Crystal; Space group; Case; Method; Remark; Result
SrZrSeO6; P312; -; HSE06; -; computed direct gap E_g,dir 3.967 eV
Nb8Co4SnSb3; Cm; on the lattice of Hf8Co4SnSb3; HSE06; -; magnetization M 0.52 μB per atom
In2Zr2Se3S3; Pm; -; r²SCAN; -; "crystallographic density D_x 5.017 g/cm³; average nearest-neighbour interatomic distance 2.667 Å; a-axis lattice constant 6.629 Å; unit-cell parameter b 6.420 Å; cell parameter along the c axis 6.670 Å; conventional-cell β 119.7 deg"
SiCl2F3I; Cmce; -; LDA; doubtful: it relaxed to a cell whose proportions differ from the given one's by over 8%; volume per atom 19.2 Å3/atom
iridium tin telluride IrSnTe4; P2/m; -; rVV10; -; E_f -0.19 eV/atom
ordered Ta0.5Nb0.5S2; P-3m1; (0001) in-plane biaxial strain of -1%; rVV10; -; "average DOS within approximately ±0.4 eV of the Fermi level 0.678 states/eV per atom; energy relative to the unstrained structure 2.860 meV atom⁻¹; mean in-plane normal stress in the tension-positive convention -2.478 GPa"
TiMoAl6; C2/m; -; r²SCAN; -; E_f -0.41 eV/atom
Cs4CrTe4; I-42m; -; PBEsol; -; E_f -0.72 eV/atom